Relaxed structures from a DFT study of these cases:
- an N vacancy with added H near the interface of Al2SiO5 on GaN(0001)
- an N vacancy near the interface of Al2SiO5 on GaN(0001)

They can include metastable forms and reference structures, such as a clean host or a free molecule. Learned potentials proposed many of the starting structures, and made any amorphous part.

A periodic cell (Al30Ga75H5N74O76Si15), relaxed in r2SCAN:
275
Lattice="11.4785 0 0 -0.4415 11.47 0 0.5053 -0.5656 23.5528" pbc="T T T"
N 3.591 0.912 0.028
N 0.486 1.657 0.042
N 11.243 4.795 0.029
N 9.385 10.849 0.045
N 8.088 5.542 0.088
N 7.219 8.596 0.058
N 2.701 3.953 0.161
Ga 0.78 8.129 0.362
Ga 8.47 0.702 0.498
Ga 5.386 1.498 0.494
Ga 7.588 3.723 0.555
Ga 4.516 4.497 0.604
Ga 9.882 6.014 0.637
Ga 6.694 6.806 0.631
Ga 5.811 9.799 0.589
Ga 2.793 10.54 0.609
Ga 2.248 2.181 0.703
Ga 10.727 3.016 0.662
Ga 3.586 7.423 0.692
Ga 8.972 9.046 0.685
Ga -0.313 11.34 0.676
Ga 1.53 5.372 0.776
N 8.484 0.666 2.474
N 5.407 1.435 2.474
N 7.613 3.722 2.52
N 0.604 8.287 2.485
N 5.855 9.865 2.54
N 2.308 2.165 2.628
N 10.708 2.957 2.601
N 4.531 4.48 2.576
N 9.84 6.021 2.584
N 6.737 6.788 2.587
N 8.97 9.072 2.607
N 2.77 10.598 2.558
N -0.327 11.351 2.6
N 1.442 5.244 2.712
N 3.666 7.545 2.651
Ga 6.728 0.174 3.166
Ga 3.655 0.901 3.202
Ga 0.544 1.667 3.249
Ga 8.927 2.446 3.171
Ga 5.852 3.21 3.176
Ga 2.777 3.959 3.239
Ga 11.148 4.741 3.247
Ga 8.065 5.512 3.189
Ga 4.981 6.258 3.225
Ga 10.331 7.806 3.189
Ga 7.181 8.574 3.197
Ga 4.096 9.334 3.213
Ga 1.007 10.054 3.188
Ga 9.372 10.87 3.201
Ga 1.889 7.051 3.251
N 6.736 0.168 5.129
N 8.939 2.445 5.13
N 5.853 3.211 5.134
N 8.063 5.51 5.148
N 3.648 0.912 5.162
N 0.552 1.673 5.197
N 2.769 3.962 5.192
N 11.149 4.738 5.19
N 4.971 6.267 5.173
N 1.883 7.051 5.205
N 10.291 7.816 5.157
N 7.175 8.579 5.154
N 4.09 9.344 5.17
N 1.001 10.098 5.16
N 9.381 10.873 5.153
Ga 11.59 -0.115 5.818
Ga 8.5 0.671 5.787
Ga 5.408 1.435 5.783
Ga 2.325 2.184 5.822
Ga 10.7 2.954 5.795
Ga 7.618 3.721 5.771
Ga 4.533 4.487 5.797
Ga 1.447 5.255 5.797
Ga 9.833 6.031 5.777
Ga 6.732 6.788 5.781
Ga 3.659 7.553 5.804
Ga 0.569 8.329 5.829
Ga 8.948 9.082 5.782
Ga 5.851 9.854 5.794
Ga 2.76 10.602 5.82
N 8.51 0.675 7.74
N 5.396 1.448 7.732
N 10.709 2.962 7.747
N 7.616 3.722 7.726
N 4.52 4.497 7.746
N 9.843 6.032 7.724
N 6.722 6.79 7.731
N 8.945 9.084 7.743
N 5.843 9.859 7.75
N 11.579 -0.111 7.791
N 2.316 2.187 7.791
N 1.449 5.263 7.751
N 3.66 7.553 7.753
N 0.579 8.349 7.787
N 2.756 10.603 7.789
Ga 6.732 0.186 8.35
Ga 8.066 5.524 8.312
Ga 3.654 0.909 8.413
Ga 0.534 1.68 8.396
Ga 8.947 2.46 8.377
Ga 5.838 3.233 8.368
Ga 2.764 3.992 8.393
Ga 11.164 4.75 8.354
Ga 4.96 6.272 8.404
Ga 1.902 7.048 8.39
Ga 10.286 7.816 8.366
Ga 7.173 8.574 8.366
Ga 4.083 9.319 8.427
Ga 9.361 10.856 8.422
Ga 1 10.127 8.476
N 8.083 5.542 10.241
N 6.723 0.221 10.276
N 8.956 2.483 10.341
N 5.827 3.255 10.315
N 11.176 4.75 10.311
N 1.908 7.05 10.328
N 10.316 7.809 10.306
N 7.158 8.566 10.309
N 3.65 0.909 10.384
N 0.511 1.683 10.364
N 2.751 3.997 10.364
N 4.95 6.255 10.364
N 4.082 9.296 10.384
N 9.316 10.853 10.406
N 0.988 10.164 10.498
Ga 5.413 1.458 10.944
Ga 2.298 2.197 10.883
Ga 7.608 3.788 10.855
Ga 9.84 6.035 10.852
Ga 6.728 6.776 10.889
Ga 0.591 8.315 10.946
Ga 5.856 9.879 10.903
Ga 8.448 0.709 10.974
Ga 10.707 3 10.971
Ga 4.512 4.501 11.036
Ga 1.444 5.294 10.953
Ga 8.922 9.015 11.015
Ga 11.491 -0.072 11.053
Ga 3.653 7.52 11.11
Ga 2.827 10.589 11.114
H 9.049 8.675 12.498
O 6.017 10.341 12.616
O 2.239 2.094 12.749
O 7.571 3.841 12.704
O 9.795 5.681 12.705
O 6.848 6.429 12.682
O 8.345 1.096 12.847
O 5.456 1.818 12.806
O 0.96 8.174 12.767
O 11.079 0.375 12.909
O 11.102 3.162 12.881
O 4.172 4.168 12.908
O 1.195 5.459 12.858
O 3.578 7.095 12.895
O 3.327 10.477 12.883
Al 7.108 2.276 13.422
Al 0.615 1.78 13.5
Al 11.149 4.838 13.475
Al 8.189 5.446 13.5
Al 3.87 2.256 13.602
Al 2.149 6.681 13.775
Al 9.501 0.198 13.903
O 8.14 10.104 14.023
Si 6.453 10.09 14.107
Si 0.555 8.839 14.188
Al 6.359 7.066 14.286
Si 4.286 4.784 14.432
O 1.336 10.231 14.41
Si 2.877 10.822 14.373
O 10.502 8.898 14.509
O 8.132 7.065 14.627
O 3.456 0.922 14.665
O 5.938 8.666 14.651
O 5.564 5.619 14.844
O 8.712 4.508 14.89
Al 8.837 8.659 14.875
O 7.08 2.433 15.094
O 4.089 3.276 15.135
O 2.95 5.527 15.076
O 1.164 7.563 15.092
O 6.477 -0.265 15.17
O 0.766 1.717 15.174
O 11.184 5.252 15.252
O 9.709 0.755 15.493
O 3.548 10.289 15.835
Si 9.749 4.765 16.018
Al 0.09 6.757 16.42
O 8.638 9.289 16.439
Al 1.017 0.787 16.54
Si 6.628 2.455 16.587
Al 5.614 -0.357 16.659
Al 3.584 2.392 16.72
O 5.265 1.525 16.836
O 10.087 3.353 16.801
O 0.748 10.542 16.827
O 1.759 3.515 16.882
Al 2.776 5.021 16.912
Al 9.455 1.415 17.023
O 9.713 6.115 16.96
O 2.638 0.976 17.29
O 6.539 3.897 17.252
O 1.501 6.205 17.373
Al 2.646 10.665 17.372
O 7.725 1.607 17.527
O 11.174 8.119 17.454
Al 11.708 3.221 17.623
O 3.951 6.59 17.611
O 3.95 3.863 17.771
O 6.75 6.758 17.777
O 6.521 10.135 17.793
O 11.302 1.387 17.85
Si 8.142 9.721 17.86
Si 0.384 9.431 17.963
O 2.036 9.078 18.183
O 4.191 10.824 18.211
O 9.333 -0.254 18.285
Al 8.469 6.73 18.269
Al 2.517 7.383 18.283
Si 5.343 6.884 18.514
Al 5.493 4.064 18.633
O 8.457 8.451 18.824
O 11.33 4.107 19.059
Al 10.749 0.19 19.248
O 4.896 8.294 19.208
Al 5.396 10.057 19.224
O 11.26 10.245 19.178
O 8.865 5.295 19.282
Al 7.556 1.741 19.401
O 9.198 2.529 19.351
Si 9.806 4.065 19.638
O 5.312 5.592 19.571
O 6.207 2.828 19.671
H 1.087 6.345 19.79
O 1.96 6.793 19.871
O 7.014 0.121 20.006
O 10.734 0.924 20.904
O 5.282 10.019 21.092
O 11.445 5.98 21.152
O 2.856 8.959 21.191
O 1.777 -0.36 21.276
O 7.719 2.05 21.324
O 1.456 2.673 21.33
O 10.165 3.744 21.264
O 9.286 7.374 21.292
O 0.148 8.679 21.346
O 7.967 9.857 21.32
O 4.611 3.047 21.396
O 6.254 7.519 21.359
Si 6.288 3.052 21.5
O 6.798 4.582 21.493
Al 5.61 5.869 21.535
Si 6.694 10.808 21.489
Al 9.476 2.116 21.581
O 2.192 4.956 21.599
Si 2.299 6.645 21.596
O 3.951 6.708 21.555
Al 4.564 8.441 21.6
Al 0.904 1.046 21.733
Al 0.423 4.308 21.676
Al 7.837 8.156 21.719
Si 10.794 7.322 21.776
Si 1.48 9.572 21.75
Al 3.018 3.409 21.877
H 4.018 0.331 22.562
H 8.539 5 22.62
H 9.895 10.216 22.579
N 7.157 -0.351 23.258
N 6.326 2.696 23.39
N 9.494 1.922 23.457
N 5.462 5.701 23.537
N 10.827 7.238 23.535
N 4.564 8.67 23.535
N 1.517 9.527 23.518

A periodic cell (Al30Ga75H5N74O76Si15), relaxed in r2SCAN:
275
Lattice="11.4785 0 0 -0.4415 11.47 0 0.5053 -0.5656 23.5528" pbc="T T T"
N 3.592 0.913 0.029
N 11.242 4.806 0.025
N 10.294 7.831 0.002
N 4.064 9.224 0
N 0.476 1.661 0.054
N 2.696 3.955 0.147
N 8.085 5.552 0.094
N 7.217 8.604 0.052
N 9.381 10.864 0.056
Ga 0.79 8.134 0.31
Ga 8.472 0.723 0.496
Ga 5.387 1.499 0.494
Ga 7.587 3.73 0.554
Ga 4.508 4.502 0.599
Ga 9.882 6.028 0.639
Ga 6.691 6.817 0.625
Ga 5.816 9.812 0.589
Ga 2.793 10.541 0.611
Ga 2.243 2.181 0.7
Ga 10.72 3.026 0.662
Ga 8.957 9.067 0.703
Ga -0.316 11.343 0.688
Ga 1.533 5.379 0.765
Ga 3.611 7.457 0.813
N 8.486 0.678 2.474
N 5.407 1.44 2.475
N 7.612 3.729 2.519
N 0.608 8.289 2.48
N 5.858 9.873 2.543
N 2.308 2.172 2.626
N 10.706 2.966 2.602
N 4.529 4.49 2.572
N 9.841 6.029 2.584
N 6.733 6.794 2.583
N 8.965 9.082 2.619
N 2.773 10.603 2.563
N -0.327 11.356 2.61
N 1.444 5.255 2.701
N 3.679 7.555 2.718
Ga 6.732 0.183 3.168
Ga 3.654 0.909 3.204
Ga 0.543 1.674 3.249
Ga 8.927 2.455 3.174
Ga 5.851 3.214 3.174
Ga 2.775 3.966 3.237
Ga 11.149 4.749 3.244
Ga 8.066 5.519 3.187
Ga 10.335 7.816 3.187
Ga 7.178 8.579 3.205
Ga 4.104 9.36 3.239
Ga 1.008 10.055 3.188
Ga 9.37 10.88 3.208
Ga 4.994 6.252 3.251
Ga 1.877 7.058 3.266
N 6.737 0.172 5.131
N 8.938 2.451 5.132
N 5.852 3.215 5.133
N 8.063 5.515 5.146
N 3.647 0.918 5.162
N 0.552 1.679 5.197
N 2.768 3.968 5.189
N 11.151 4.743 5.187
N 4.975 6.267 5.188
N 1.881 7.055 5.214
N 10.292 7.822 5.156
N 7.173 8.582 5.159
N 4.092 9.353 5.186
N 1.002 10.102 5.161
N 9.379 10.879 5.157
Ga 11.591 -0.11 5.817
Ga 8.5 0.678 5.79
Ga 5.408 1.44 5.784
Ga 2.324 2.19 5.823
Ga 10.7 2.96 5.795
Ga 7.616 3.726 5.771
Ga 4.532 4.486 5.804
Ga 1.446 5.258 5.803
Ga 9.834 6.035 5.775
Ga 6.736 6.792 5.791
Ga 3.659 7.558 5.81
Ga 0.567 8.335 5.834
Ga 8.948 9.086 5.783
Ga 5.854 9.861 5.804
Ga 2.758 10.609 5.826
N 8.509 0.677 7.742
N 5.396 1.45 7.732
N 10.708 2.964 7.746
N 7.615 3.724 7.726
N 4.519 4.498 7.75
N 9.842 6.033 7.722
N 6.723 6.792 7.737
N 8.944 9.086 7.742
N 11.579 -0.108 7.789
N 2.316 2.19 7.79
N 1.449 5.264 7.753
N 3.661 7.555 7.756
N 0.578 8.351 7.788
N 5.844 9.861 7.756
N 2.756 10.607 7.792
Ga 8.067 5.524 8.316
Ga 6.731 0.188 8.353
Ga 3.654 0.912 8.415
Ga 0.533 1.682 8.395
Ga 8.947 2.462 8.377
Ga 5.838 3.234 8.372
Ga 2.763 3.993 8.398
Ga 11.162 4.752 8.356
Ga 4.959 6.273 8.408
Ga 1.902 7.05 8.39
Ga 10.284 7.817 8.365
Ga 7.173 8.575 8.371
Ga 4.083 9.321 8.43
Ga 9.361 10.858 8.422
Ga 1 10.13 8.476
N 8.082 5.54 10.243
N 6.722 0.22 10.277
N 8.956 2.482 10.339
N 5.826 3.253 10.318
N 11.174 4.749 10.31
N 1.907 7.048 10.324
N 10.313 7.806 10.303
N 7.157 8.565 10.312
N 3.65 0.91 10.384
N 0.512 1.683 10.362
N 2.751 3.997 10.367
N 4.949 6.253 10.366
N 4.08 9.295 10.385
N 9.317 10.851 10.405
N 0.988 10.165 10.492
Ga 5.413 1.456 10.947
Ga 2.297 2.197 10.885
Ga 7.607 3.785 10.857
Ga 9.838 6.034 10.855
Ga 6.727 6.774 10.892
Ga 0.589 8.315 10.938
Ga 5.854 9.877 10.905
Ga 8.448 0.708 10.97
Ga 10.707 2.999 10.97
Ga 4.512 4.5 11.041
Ga 1.442 5.294 10.953
Ga 8.922 9.014 11.014
Ga 11.492 -0.073 11.05
Ga 3.65 7.519 11.112
Ga 2.825 10.589 11.114
H 9.047 8.663 12.495
O 6.014 10.341 12.616
O 2.24 2.088 12.749
O 7.57 3.831 12.705
O 9.791 5.671 12.704
O 6.845 6.418 12.683
O 0.957 8.179 12.748
O 8.349 1.089 12.842
O 5.458 1.81 12.809
O 11.085 0.368 12.903
O 11.102 3.154 12.877
O 4.176 4.159 12.91
O 1.192 5.454 12.855
O 3.576 7.088 12.894
O 3.329 10.482 12.88
Al 7.112 2.265 13.422
Al 0.616 1.775 13.502
Al 11.147 4.83 13.472
Al 8.187 5.435 13.502
Al 3.871 2.246 13.604
Al 2.156 6.662 13.78
Al 9.506 0.184 13.891
O 8.14 10.095 14.014
Si 6.454 10.083 14.106
Si 0.555 8.831 14.173
Al 6.36 7.057 14.288
Si 4.293 4.77 14.437
O 1.344 10.215 14.409
Si 2.878 10.816 14.374
O 10.5 8.902 14.487
O 8.135 7.055 14.623
O 5.939 8.658 14.645
O 3.451 0.916 14.669
O 5.57 5.608 14.846
O 8.704 4.49 14.891
Al 8.841 8.65 14.865
O 7.093 2.413 15.095
O 4.101 3.262 15.138
O 2.953 5.508 15.072
O 1.155 7.547 15.068
O 6.483 -0.274 15.172
O 0.766 1.724 15.175
O 11.171 5.238 15.245
O 9.712 0.748 15.477
O 3.557 10.285 15.831
Si 9.742 4.753 16.018
Al 0.08 6.748 16.401
O 8.625 9.272 16.43
Al 1.037 0.816 16.553
Si 6.649 2.445 16.589
Al 5.616 -0.375 16.66
Al 3.606 2.382 16.727
O 5.288 1.516 16.848
O 10.084 3.354 16.825
O 0.733 10.571 16.819
O 1.759 3.495 16.913
Al 2.769 5.014 16.918
Al 9.474 1.39 17.011
O 9.696 6.107 16.951
O 2.659 0.972 17.299
O 6.561 3.89 17.25
O 1.476 6.174 17.328
O 11.154 8.135 17.39
Al 2.648 10.65 17.368
O 7.755 1.614 17.537
O 3.929 6.598 17.61
Al 11.703 3.236 17.659
O 3.966 3.862 17.763
O 6.725 6.755 17.753
Si 8.139 9.716 17.85
O 6.52 10.135 17.784
O 11.297 1.392 17.864
Si 0.381 9.427 17.927
O 2.025 9.068 18.121
Al 8.449 6.735 18.236
O 4.194 10.806 18.213
O 9.343 -0.264 18.271
Al 2.44 7.344 18.291
Si 5.316 6.895 18.494
Al 5.506 4.059 18.621
O 8.441 8.446 18.821
O 11.31 4.1 19.104
Al 10.759 0.165 19.247
O 4.941 8.289 19.246
Al 5.404 10.049 19.23
O 11.258 10.215 19.166
O 8.841 5.314 19.276
Al 7.545 1.724 19.4
O 9.169 2.546 19.436
Si 9.778 4.089 19.649
O 5.331 5.593 19.568
O 6.203 2.818 19.669
O 2.074 6.909 19.856
O 7.031 0.096 19.991
O 10.712 0.924 20.896
O 5.318 10.009 21.109
O 2.91 9.077 21.239
O 1.747 -0.346 21.273
O 7.684 1.999 21.346
O 1.432 2.645 21.332
O 10.138 3.806 21.289
O 11.593 6.059 21.251
O 9.289 7.331 21.283
O 7.996 9.856 21.33
O 4.612 3.056 21.396
Al 5.7 5.843 21.44
Si 1.936 6.562 21.395
O 6.253 7.511 21.365
O 0.138 8.717 21.375
Al 9.453 2.139 21.543
Si 6.286 3.026 21.506
O 6.847 4.544 21.484
Si 6.718 10.808 21.49
O 2.167 4.904 21.553
O 3.906 6.63 21.591
Al 4.543 8.453 21.607
Al 0.867 1.034 21.747
Al 0.414 4.267 21.663
Al 7.847 8.154 21.711
Si 10.781 7.373 21.809
Si 1.499 9.597 21.761
Al 3.004 3.382 21.86
H 3.891 6.258 22.497
H 4.018 0.321 22.563
H 8.549 5.004 22.627
H 9.893 10.226 22.59
N 7.165 -0.348 23.262
N 9.492 1.941 23.437
N 6.319 2.702 23.395
N 5.451 5.711 23.514
N 1.516 9.543 23.531

A periodic cell (Al30Ga75H5N74O76Si15, charge -1, net moment 1 μB), relaxed in r2SCAN:
275
Lattice="11.4785 0 0 -0.4415 11.47 0 0.5053 -0.5656 23.5528" pbc="T T T"
N 3.584 0.931 0.036
N 4.925 6.311 0.005
N 0.48 1.634 0.052
N 8.063 5.542 0.1
N 7.246 8.6 0.078
N 9.396 10.835 0.062
N 2.654 3.996 0.166
Ga 0.987 7.929 0.265
Ga 8.473 0.685 0.509
Ga 5.38 1.507 0.491
Ga 7.567 3.724 0.569
Ga 4.478 4.535 0.606
Ga 9.877 5.999 0.625
Ga 6.676 6.817 0.643
Ga 5.857 9.836 0.595
Ga 2.795 10.534 0.601
Ga 2.238 2.2 0.699
Ga 10.7 2.975 0.662
Ga 3.574 7.557 0.685
Ga 9.011 9.019 0.696
Ga -0.286 11.298 0.68
Ga 1.391 5.384 0.764
N 8.489 0.655 2.487
N 5.41 1.432 2.478
N 7.61 3.716 2.533
N 0.604 8.279 2.546
N 2.309 2.161 2.628
N 10.705 2.945 2.606
N 4.526 4.479 2.581
N 9.842 6.008 2.58
N 6.742 6.785 2.6
N 8.982 9.058 2.618
N 5.869 9.865 2.554
N 2.777 10.593 2.561
N -0.319 11.341 2.609
N 1.435 5.224 2.723
N 3.681 7.545 2.669
Ga 6.731 0.172 3.174
Ga 3.654 0.894 3.195
Ga 0.546 1.656 3.245
Ga 8.925 2.437 3.174
Ga 5.845 3.208 3.176
Ga 2.77 3.955 3.235
Ga 8.069 5.508 3.188
Ga 4.98 6.258 3.225
Ga 1.89 7.044 3.24
Ga 10.351 7.793 3.195
Ga 7.19 8.57 3.2
Ga 4.102 9.333 3.217
Ga 1.014 10.031 3.189
Ga 9.382 10.857 3.203
Ga 11.145 4.731 3.253
N 6.737 0.164 5.14
N 8.938 2.438 5.138
N 5.852 3.205 5.139
N 3.648 0.907 5.164
N 0.552 1.667 5.201
N 2.77 3.953 5.198
N 11.145 4.729 5.2
N 8.064 5.502 5.154
N 4.975 6.258 5.181
N 1.889 7.038 5.214
N 10.286 7.804 5.176
N 7.177 8.574 5.162
N 4.092 9.342 5.181
N 1.005 10.097 5.176
N 9.382 10.865 5.161
Ga 11.593 -0.123 5.819
Ga 8.502 0.663 5.789
Ga 5.405 1.431 5.784
Ga 2.325 2.178 5.82
Ga 10.7 2.946 5.796
Ga 7.616 3.715 5.77
Ga 4.531 4.481 5.797
Ga 1.448 5.247 5.794
Ga 9.832 6.023 5.783
Ga 6.733 6.782 5.781
Ga 3.659 7.546 5.8
Ga 0.573 8.32 5.82
Ga 8.95 9.073 5.786
Ga 5.852 9.848 5.796
Ga 2.761 10.598 5.822
N 8.509 0.668 7.747
N 5.392 1.442 7.737
N 7.613 3.715 7.731
N 9.84 6.024 7.734
N 6.721 6.784 7.736
N 11.575 -0.117 7.799
N 2.313 2.18 7.796
N 10.707 2.954 7.753
N 4.517 4.491 7.75
N 1.446 5.255 7.755
N 3.66 7.548 7.756
N 0.578 8.342 7.789
N 8.943 9.079 7.752
N 5.842 9.854 7.756
N 2.756 10.598 7.797
Ga 6.729 0.18 8.349
Ga 8.063 5.517 8.313
Ga 3.651 0.902 8.415
Ga 0.531 1.672 8.398
Ga 8.945 2.453 8.377
Ga 5.835 3.227 8.368
Ga 2.761 3.985 8.393
Ga 11.162 4.742 8.355
Ga 4.957 6.267 8.403
Ga 1.9 7.042 8.385
Ga 10.285 7.811 8.364
Ga 7.171 8.567 8.367
Ga 4.081 9.312 8.427
Ga 9.359 10.85 8.427
Ga 0.998 10.119 8.474
N 8.077 5.536 10.244
N 6.719 0.216 10.277
N 8.952 2.476 10.343
N 5.821 3.249 10.317
N 11.172 4.743 10.315
N 1.904 7.043 10.327
N 10.311 7.803 10.308
N 7.153 8.56 10.312
N 3.644 0.902 10.39
N 0.507 1.676 10.37
N 2.748 3.991 10.367
N 4.945 6.248 10.367
N 4.078 9.289 10.385
N 9.311 10.846 10.416
N 0.983 10.159 10.501
Ga 9.835 6.029 10.85
Ga 5.408 1.452 10.943
Ga 2.293 2.192 10.886
Ga 7.603 3.781 10.853
Ga 6.722 6.77 10.89
Ga 0.588 8.308 10.942
Ga 5.851 9.873 10.901
Ga 8.443 0.704 10.978
Ga 10.703 2.994 10.973
Ga 4.508 4.495 11.039
Ga 1.441 5.288 10.953
Ga 8.917 9.007 11.018
Ga 11.486 -0.078 11.06
Ga 3.647 7.514 11.112
Ga 2.822 10.579 11.117
H 9.028 8.65 12.5
O 6.007 10.345 12.612
O 7.563 3.837 12.701
O 9.787 5.675 12.703
O 6.837 6.421 12.684
O 8.336 1.098 12.849
O 5.446 1.815 12.803
O 2.229 2.097 12.751
O 0.952 8.167 12.761
O 11.07 0.375 12.916
O 11.095 3.157 12.885
O 4.167 4.165 12.912
O 1.191 5.453 12.858
O 3.57 7.089 12.897
O 3.32 10.446 12.885
Al 7.096 2.275 13.418
Al 0.609 1.778 13.507
Al 11.143 4.835 13.471
Al 8.18 5.441 13.497
Al 3.861 2.25 13.606
Al 2.144 6.673 13.781
Al 9.491 0.206 13.913
O 8.131 10.11 14.014
Si 6.444 10.092 14.104
Si 0.545 8.831 14.181
Al 6.351 7.059 14.29
Si 4.276 4.776 14.44
O 1.325 10.223 14.405
Si 2.869 10.806 14.372
O 10.49 8.898 14.489
O 3.446 0.905 14.648
O 8.126 7.061 14.622
O 5.936 8.664 14.641
O 5.556 5.613 14.848
O 8.697 4.499 14.887
Al 8.828 8.659 14.861
O 7.05 2.436 15.086
O 4.073 3.268 15.137
O 2.946 5.527 15.082
O 1.148 7.556 15.085
O 6.461 -0.265 15.164
O 0.761 1.712 15.181
O 11.168 5.25 15.241
O 9.688 0.773 15.501
O 3.539 10.279 15.833
Si 9.738 4.761 16.011
Al 11.547 6.754 16.416
O 8.627 9.299 16.419
Al 1.015 0.782 16.549
Si 6.609 2.45 16.583
Al 5.603 -0.35 16.659
Al 3.559 2.406 16.741
O 5.243 1.53 16.832
O 10.093 3.357 16.794
O 0.738 10.537 16.824
O 1.776 3.501 16.893
Al 2.775 5.041 16.935
O 9.69 6.115 16.945
Al 9.44 1.413 17.047
O 6.544 3.894 17.249
O 2.637 0.963 17.291
O 1.454 6.174 17.361
O 11.149 8.125 17.434
Al 2.639 10.64 17.378
O 7.695 1.589 17.514
Al 11.712 3.221 17.621
O 3.887 6.6 17.658
O 6.71 6.756 17.735
O 3.958 3.878 17.771
Si 8.134 9.726 17.843
O 6.518 10.153 17.777
O 11.304 1.387 17.854
Si 0.371 9.424 17.96
Al 8.427 6.723 18.243
O 2.014 9.06 18.178
O 4.187 10.819 18.209
O 9.333 -0.253 18.269
Al 2.406 7.329 18.369
Si 5.314 6.893 18.51
Al 5.501 4.08 18.631
O 8.434 8.445 18.797
O 11.317 4.091 19.064
O 4.948 8.308 19.215
Al 5.404 10.058 19.217
O 11.236 10.238 19.171
Al 10.738 0.19 19.253
O 9.185 2.517 19.277
O 8.84 5.282 19.254
Al 7.542 1.754 19.396
Si 9.777 4.044 19.605
O 5.333 5.6 19.563
O 6.192 2.836 19.671
O 1.903 6.828 19.921
O 7.052 0.134 20.003
H 0.54 6.258 20.282
O 10.712 0.926 20.909
O 11.361 5.981 21.021
O 5.308 10.04 21.073
O 10.133 3.73 21.232
O 2.898 9.004 21.206
O 1.761 -0.372 21.265
O 7.72 2.088 21.314
O 1.45 2.638 21.323
O 9.293 7.396 21.283
O 0.161 8.687 21.333
O 7.989 9.867 21.328
O 4.597 3.028 21.407
O 6.281 7.532 21.37
Si 6.272 3.061 21.512
O 6.782 4.59 21.502
O 2.158 4.929 21.521
Si 2.351 6.632 21.504
O 3.992 6.713 21.52
Si 6.715 10.821 21.486
Al 9.463 2.108 21.62
Al 0.418 4.231 21.636
Al 5.622 5.894 21.552
Al 4.59 8.465 21.6
Al 0.892 1.019 21.747
Al 7.85 8.172 21.745
Si 10.789 7.378 21.8
Si 1.506 9.568 21.767
Al 3.004 3.411 21.877
H 4.014 0.343 22.57
H 8.507 4.995 22.632
H 9.902 10.207 22.595
N 7.176 -0.32 23.251
N 6.303 2.716 23.397
N 9.464 1.904 23.478
N 11.659 4.152 23.523
N 10.854 7.205 23.518
N 4.647 8.76 23.515
N 1.532 9.5 23.518
